First-principles data

DFT-HSE06 predicts that a niobium-for-aluminum substitution (Nb_{Al}) in Ga7AlAs8 (space group F-43m, #216) (ordered alloy, elemental reference states for all atomic chemical potentials) (remark: a hybrid suits this metal reservoir poorly; not checked against measurements) has a defect formation energy at mid-gap of 2.06 eV, a most stable charge state with the Fermi level at midgap of 0.00 e, an E_f(q = +1, E_F = E_VBM) of 1.74 eV and an E_f(q = 0, E_F = E_VBM) of 2.06 eV.

rev-vdW-DF2 with HSE06 band edges gives silver in an interstitial position (Ag_{i}) in InAlP2 (space group P-4m2, #115) (chemical potentials referenced to the elemental phases) (remark: a lower state may be missing; not checked against measurements) a defect formation energy at mid-gap of 1.75 eV and a most stable charge state with the Fermi level at midgap of 1 e.

rev-vdW-DF2 with HSE06 band edges gives Ru on Zn's site in Zn4SeS3 (space group P-43m) (an ordered alloy, with the pure elements as reservoirs) (remark: not checked against measurements) a defect formation energy at mid-gap of 3.62 eV and a most stable charge state with the Fermi level at midgap of 0.00 e.

r2SCAN with HSE06 band edges gives O on As's site in Al8SbAs7 (space group F-43m) (an ordered alloy, on the 24g site with 4 Al neighbours at a mean 2.47 Å, with the pure elements as reservoirs) (remark: not checked against measurements) a defect formation energy at mid-gap of -1.56 eV and a most stable charge state with the Fermi level at midgap of 1 e.

r2SCAN with HSE06 band edges + a polaron self-interaction correction gives a platinum-for-aluminum substitution (Pt_{Al}) in InAl3As4 (space group P-43m, #215) (ordered alloy, elemental reference states for all atomic chemical potentials) (remark: not checked against measurements) a defect formation energy at mid-gap of 2.42 eV and a most stable charge state with the Fermi level at midgap of 0.00 e.

r2SCAN with HSE06 band edges gives a bismuth-for-magnesium substitution (Bi_{Mg}) in rutile MgF2 (space group P4_2/mnm, #136) (chemical potentials referenced to the elemental phases) (remark: not checked against measurements) a defect formation energy at mid-gap of 5.90 eV and a most stable charge state with the Fermi level at midgap of 1 e.

r2SCAN with HSE06 band edges predicts that nitrogen in an interstitial position (N_{i}) in inverse spinel Zn2SnO4 (space group P4_122, #91) (chemical potentials referenced to the elemental phases) (remark: a lower state may be missing; not checked against measurements) has a defect formation energy at mid-gap of 3.76 eV and a most stable charge state with the Fermi level at midgap of 1 e.

r2SCAN with HSE06 band edges gives a copper-for-silicon substitution (Cu_{Si}) in HfSiO4 (space group I4_1/amd, #141) (chemical potentials referenced to the elemental phases) (remark: not checked against measurements) a defect formation energy at mid-gap of 8.08 eV and a most stable charge state with the Fermi level at midgap of -2 e.

r2SCAN+rVV10 with HSE06 band edges predicts that an arsenic-for-antimony substitution (As_{Sb}) in GaAlSb2 (space group P-4m2, #115) (ordered alloy, elemental reference states for all atomic chemical potentials) (remark: not checked against measurements) has a defect formation energy at mid-gap of -0.41 eV and a most stable charge state with the Fermi level at midgap of 0.00 e.

r2SCAN with HSE06 band edges gives a manganese-for-barium substitution (Mn_{Ba}) in tetragonal BaTiO3 (space group P4mm, #99) (chemical potentials referenced to the elemental phases) (remark: the perfect host is probably unstable at 0 K; not checked against measurements) a defect formation energy at mid-gap of 3.11 eV and a most stable charge state with the Fermi level at midgap of 1 e.

rev-vdW-DF2 with HSE06 band edges predicts that nickel in an interstitial position (Ni_{i}) in MgZn3Se4 (space group P-43m, #215) (ordered alloy, elemental reference states for all atomic chemical potentials) (remark: a lower state may be missing; not checked against measurements) has a defect formation energy at mid-gap of 1.79 eV and a most stable charge state with the Fermi level at midgap of 0.00 e.

DFT-HSE06 predicts that Sb on S's site in Ge4SeS3 (space group P-1) (an ordered alloy, on the 2i site with 3 Ge neighbours at a mean 2.44 Å, with the pure elements as reservoirs) (remark: not checked against measurements) has a defect formation energy at mid-gap of 1.52 eV, a most stable charge state with the Fermi level at midgap of -1 e, an E_f(q = +1, E_F = E_VBM) of 1.68 eV, an E_f(q = 0, E_F = E_VBM) of 1.90 eV and an E_f(q = -1, E_F = E_VBM) of 2.33 eV.

r2SCAN+rVV10 with HSE06 band edges predicts that sodium in an interstitial position (Na_{i}) in Al2SbAs (space group P-4m2, #115) (ordered alloy, elemental reference states for all atomic chemical potentials) (remark: a lower state may be missing; not checked against measurements) has a defect formation energy at mid-gap of 0.04 eV and a most stable charge state with the Fermi level at midgap of 1 e.

DFT-HSE06 gives platinum in an interstitial position (Pt_{i}) in cubic La2O3 (chemical potentials referenced to the elemental phases) (remark: a lower state may be missing; a hybrid suits this metal reservoir poorly; not checked against measurements) a defect formation energy at mid-gap of 2.32 eV, a most stable charge state with the Fermi level at midgap of 0.00 e, an E_f(q = +4, E_F = E_VBM) of -4.93 eV, an E_f(q = +2, E_F = E_VBM) of -2.01 eV and an E_f(q = 0, E_F = E_VBM) of 2.32 eV.

rev-vdW-DF2 with HSE06 band edges gives interstitial Mn in 2H-MoSe2 (space group P63/mmc) (with the pure elements as reservoirs) (remark: a lower state may be missing; not checked against measurements) a defect formation energy at mid-gap of 1.96 eV and a most stable charge state with the Fermi level at midgap of 2 e.

DFT-HSE06 gives a selenium-for-tellurium substitution (Se_{Te}) in CdTe (chemical potentials referenced to the elemental phases) (remark: not checked against measurements) a defect formation energy at mid-gap of -0.32 eV, a most stable charge state with the Fermi level at midgap of 0.00 e and an E_f(q = 0, E_F = E_VBM) of -0.32 eV.

DFT-HSE06 predicts that ruthenium in an interstitial position (Ru_{i}) in cubic Dy2O3 (chemical potentials referenced to the elemental phases) (remark: a lower state may be missing; a hybrid suits this metal reservoir poorly; the guest's 4f shell is frozen; not checked against measurements) has a defect formation energy at mid-gap of 2.72 eV, a most stable charge state with the Fermi level at midgap of 2 e, an E_f(q = +4, E_F = E_VBM) of -4.64 eV, an E_f(q = +3, E_F = E_VBM) of -4.13 eV, an E_f(q = +2, E_F = E_VBM) of -2.74 eV and an E_f(q = +1, E_F = E_VBM) of 0.85 eV.

r2SCAN with HSE06 band edges predicts that a boron-for-selenium substitution (B_{Se}) in MgZn7Se8 (space group F-43m, #216) (ordered alloy, 16e site, 4 Zn neighbours at a mean 2.47 Å, most favourable growth conditions, Δμ_B = -0.01 eV and Δμ_Se = -1.7 eV relative to the elements) (remark: not checked against measurements) has a defect formation energy at mid-gap of 4.23 eV.

rev-vdW-DF2 with HSE06 band edges gives Bi on Se's site in As2Se3 (space group C2/m) (on the 4i site with 3 As neighbours at a mean 2.58 Å, with the pure elements as reservoirs) (remark: not checked against measurements) a defect formation energy at mid-gap of 0.98 eV and a most stable charge state with the Fermi level at midgap of -1 e.

DFT-HSE06 predicts that a gadolinium-for-gallium substitution (Gd_{Ga}) in luzonite Ga3AlAs4 (ordered alloy, elemental reference states for all atomic chemical potentials) (remark: the guest's 4f shell is frozen; not checked against measurements) has a defect formation energy at mid-gap of -0.25 eV, a most stable charge state with the Fermi level at midgap of 0.00 e and an E_f(q = 0, E_F = E_VBM) of -0.25 eV.

DFT-HSE06 predicts that a lithium-for-hafnium substitution (Li_{Hf}) in HfZrO4 (space group Cmmm, #65) (chemical potentials referenced to the elemental phases) (remark: a hybrid suits this metal reservoir poorly; not checked against measurements) has a defect formation energy at mid-gap of 6.89 eV, a most stable charge state with the Fermi level at midgap of -3 e and an E_f(q = -3, E_F = E_VBM) of 14.93 eV.

DFT-HSE06 gives a gold-for-zinc substitution (Au_{Zn}) in zincblende ZnS (space group F-43m, #216) (chemical potentials referenced to the elemental phases) (remark: not checked against measurements) a defect formation energy at mid-gap of 2.71 eV, a most stable charge state with the Fermi level at midgap of -1 e, an E_f(q = +1, E_F = E_VBM) of 3.04 eV, an E_f(q = 0, E_F = E_VBM) of 3.33 eV and an E_f(q = -1, E_F = E_VBM) of 4.40 eV.

rev-vdW-DF2 with HSE06 band edges predicts that a lead-for-antimony substitution (Pb_{Sb}) in BiSbTe3 (space group P2/m, #10) (ordered alloy, elemental reference states for all atomic chemical potentials) (remark: an unsure finite-size correction; not checked against measurements) has a defect formation energy at mid-gap of -0.47 eV and a most stable charge state with the Fermi level at midgap of -1 e.

rev-vdW-DF2 with HSE06 band edges gives a rhenium-for-gallium substitution (Re_{Ga}) in α-Ga2O3 (space group R-3c, #167) (chemical potentials referenced to the elemental phases) (remark: not checked against measurements) a defect formation energy at mid-gap of 1.99 eV and a most stable charge state with the Fermi level at midgap of 2 e.